{"formula": "AgCu", "sg": "Pm-3m", "case": "on the lattice of PdCu", "xc": "SCAN+rVV10", "density of electronic states g(E) within roughly 0.2 eV on either side of the Fermi level [states/eV per atom]": 0.256, "mean Fermi velocity ⟨vF⟩ [10⁵ m/s]": 13.68}
{"formula": "Ba3Ag2Cd2As4", "sg": "P-3m1", "xc": "DFT-HSE06", "elastic constant C13 [GPa]": 25.13, "elastic constant C33 [GPa]": 75.21, "elastic constant C44 [GPa]": 27.79, "ν (Hill average)": 0.234, "longitudinal acoustic velocity (polycrystalline average) [km/s]": 3.811, "vt (polycrystal) [km/s]": 2.247}